PBEsol predicts that a (110) film of Mg3Zn2In (about 9 Å thick (on the ordered crystal's own axes), with Ag for the outermost Mg) has an E_vac − EF of 4.08 eV.